DFT results

According to r2SCAN molecular dynamics, the recoil ejection of H from the surface of Si(111), with one CH3 on each top Si atom (1.15 nm² slab at 0 K, outermost H with 1 bond to substrate C, launched at 5.272 eV along the outward normal, single run) has a kinetic energy of the hydrogen atom's motion normal to the surface at 1.75 fs into the trajectory of 4.25 eV, a kinetic energy of the hydrogen atom's motion normal to the surface at 3.84 fs into the trajectory of 2.28 eV, a kinetic energy of the hydrogen atom's motion normal to the surface at 6.77 fs into the trajectory of 0.79 eV, a kinetic energy of the hydrogen atom's motion normal to the surface at 13.08 fs into the trajectory of 0.13 eV and a kinetic energy of the hydrogen atom's motion normal to the surface at 27.53 fs into the trajectory of 0.07 eV.